Computed values

monoclinic B18H16S2 (space group P2_1/c, No. 14) / r²SCAN with spin–orbit coupling / VB spin splitting 0.00 meV / spin-splitting parameter α of the valence band 0.00 eV Å / SOC-induced conduction-band spin splitting 0.00 meV / conduction-band spin-splitting coefficient α 0.00 eV Å
triclinic C14H8Br6 (space group P-1, No. 2) / r²SCAN with spin–orbit coupling / VB spin splitting 0.00 meV / spin-splitting parameter α of the valence band 0.00 eV Å / SOC-induced conduction-band spin splitting 0.00 meV / conduction-band spin-splitting coefficient α 0.00 eV Å
triclinic C18H16N2O2S2 (space group P-1, No. 2) / r²SCAN with spin–orbit coupling / VB spin splitting 0.00 meV / spin-splitting parameter α of the valence band 0.00 eV Å / SOC-induced conduction-band spin splitting 0.00 meV / conduction-band spin-splitting coefficient α 0.00 eV Å
orthorhombic AlGaO3 (space group Pna2_1, No. 33) / r²SCAN with spin–orbit coupling / VB spin splitting 4 meV / SOC-induced conduction-band spin splitting 0.00 meV
monoclinic ZrSc2Rb2Te6 (space group C2/m, No. 12) / r²SCAN with spin–orbit coupling / VB spin splitting 0.00 meV / spin-splitting parameter α of the valence band 0.00 eV Å / SOC-induced conduction-band spin splitting 0.00 meV / conduction-band spin-splitting coefficient α 0.00 eV Å
rhombohedral bismuth orthoborate (space group R-3c, No. 167) / r²SCAN with spin–orbit coupling / VB spin splitting 0.00 meV / spin-splitting parameter α of the valence band 0.00 eV Å / SOC-induced conduction-band spin splitting 0.00 meV / conduction-band spin-splitting coefficient α 0.00 eV Å
orthorhombic La2BaH8 (space group Immm, No. 71) / r²SCAN with spin–orbit coupling / VB spin splitting 0.00 meV / spin-splitting parameter α of the valence band 0.00 eV Å / SOC-induced conduction-band spin splitting 0.00 meV / conduction-band spin-splitting coefficient α 0.00 eV Å
trigonal Cr2TlRb3O8 (space group P-3m1, No. 164) / r²SCAN with spin–orbit coupling / VB spin splitting 0.00 meV / spin-splitting parameter α of the valence band 0.00 eV Å / SOC-induced conduction-band spin splitting 0.00 meV / conduction-band spin-splitting coefficient α 0.00 eV Å
Na2NiO2 (space group Cmc21) / r²SCAN with spin–orbit coupling / VB spin splitting 0.00 meV / SOC-induced conduction-band spin splitting 2 meV
RbKAs2P (space group Fmmm) / r²SCAN with spin–orbit coupling / VB spin splitting 0.00 meV / spin-splitting parameter α of the valence band 0.00 eV Å / SOC-induced conduction-band spin splitting 0.00 meV / conduction-band spin-splitting coefficient α 0.00 eV Å
Na3As-type sodium antimonide / r²SCAN with spin–orbit coupling / VB spin splitting 0.00 meV / spin-splitting parameter α of the valence band 0.00 eV Å / SOC-induced conduction-band spin splitting 0.00 meV / conduction-band spin-splitting coefficient α 0.00 eV Å
hexagonal Ta6Sr3Si4O26 (space group P-62m, No. 189) / r²SCAN with spin–orbit coupling / VB spin splitting 0.00 meV / SOC-induced conduction-band spin splitting 0.00 meV
tetragonal SnBeAg2Se4 (space group I-42m, No. 121) / r²SCAN with spin–orbit coupling / VB spin splitting 13 meV / spin-splitting parameter α of the valence band 1.0 eV Å / SOC-induced conduction-band spin splitting 14 meV / conduction-band spin-splitting coefficient α 1.1 eV Å
NaBa2NpO6 (space group Fm-3m) / r²SCAN with spin–orbit coupling / VB spin splitting 0.00 meV / spin-splitting parameter α of the valence band 0.00 eV Å / SOC-induced conduction-band spin splitting 0.00 meV / conduction-band spin-splitting coefficient α 0.00 eV Å
monoclinic RbH2PO4·H2O (space group P2_1/c, No. 14) / r²SCAN with spin–orbit coupling / VB spin splitting 0.00 meV / spin-splitting parameter α of the valence band 0.00 eV Å / SOC-induced conduction-band spin splitting 0.00 meV / conduction-band spin-splitting coefficient α 0.00 eV Å
triclinic C13H14ClN3O3 (space group P-1, No. 2) / r²SCAN with spin–orbit coupling / VB spin splitting 0.00 meV / spin-splitting parameter α of the valence band 0.00 eV Å / SOC-induced conduction-band spin splitting 0.00 meV / conduction-band spin-splitting coefficient α 0.00 eV Å
glaserite-type V2LuRb3O8 / r²SCAN with spin–orbit coupling / VB spin splitting 0.00 meV / spin-splitting parameter α of the valence band 0.00 eV Å / SOC-induced conduction-band spin splitting 0.00 meV / conduction-band spin-splitting coefficient α 0.00 eV Å
monoclinic La2OC2N4 (space group C2/c, No. 15) / r²SCAN with spin–orbit coupling / VB spin splitting 0.00 meV / spin-splitting parameter α of the valence band 0.00 eV Å / SOC-induced conduction-band spin splitting 0.00 meV / conduction-band spin-splitting coefficient α 0.00 eV Å
BaLa2PdO5 (space group P4/mbm) / r²SCAN with spin–orbit coupling / VB spin splitting 0.00 meV / spin-splitting parameter α of the valence band 0.00 eV Å / SOC-induced conduction-band spin splitting 0.00 meV / conduction-band spin-splitting coefficient α 0.00 eV Å
monoclinic PbTl2GeCl6 (space group C2/m, No. 12) / r²SCAN with spin–orbit coupling / VB spin splitting 0.00 meV / spin-splitting parameter α of the valence band 0.00 eV Å / CB split-off energy 1.02 eV / SOC-induced conduction-band spin splitting 0.00 meV / conduction-band spin-splitting coefficient α 0.00 eV Å
monoclinic YAsP4 (space group P2_1/m, No. 11) / r²SCAN with spin–orbit coupling / VB spin splitting 0.00 meV / spin-splitting parameter α of the valence band 0.00 eV Å / SOC-induced conduction-band spin splitting 0.00 meV / conduction-band spin-splitting coefficient α 0.00 eV Å
cubic CaRb2GeBr6 (space group Fm-3m, No. 225) / r²SCAN with spin–orbit coupling / VB spin splitting 0.00 meV / spin-splitting parameter α of the valence band 0.00 eV Å / SOC-induced conduction-band spin splitting 0.00 meV / conduction-band spin-splitting coefficient α 0.00 eV Å
tetragonal CdNa2GeS4 (space group I-4, No. 82) / r²SCAN with spin–orbit coupling / VB spin splitting 0.00 meV / SOC-induced conduction-band spin splitting 0.00 meV
trigonal RhLiK2H6 (space group P-3m1, No. 164) / r²SCAN with spin–orbit coupling / VB spin splitting 0.00 meV / spin-splitting parameter α of the valence band 0.00 eV Å / SOC-induced conduction-band spin splitting 0.00 meV / conduction-band spin-splitting coefficient α 0.00 eV Å